Calculated properties

r2SCAN meta-GGA predicts that near-interfacial H_i defect in an a-Hf<sub>0.5</sub>Zr<sub>0.5</sub>O<sub>2</sub>/a-SiO<sub>2</sub> stack (on the a-Hf<sub>0.5</sub>Zr<sub>0.5</sub>O<sub>2</sub> side, 0.1 Å from interface 1, bonds: 1 O at charge +1, 1 Hf at charge -1) (remark: one site in one model; includes a wider rearrangement of the stack; not converged with the cell's size; its depth differs with its charge; the same calculation in HSE06 missed its lab check) has an E(+1/-1) − E<sub>V</sub>, with E<sub>V</sub> of amorphous Hf<sub>0.5</sub>Zr<sub>0.5</sub>O<sub>2</sub> of 2.80 eV.